First-principles data

| Formula | System | Method | Remark | E(singlet) − E(triplet) [eV] |
|---|---|---|---|---|
| gaseous TaH2F | name: fluorodihydridotantalum | ωB97M-V//ωB97X-D3(BJ) | the singlet is spin-contaminated, so the true gap is probably about twice this | 0.21 |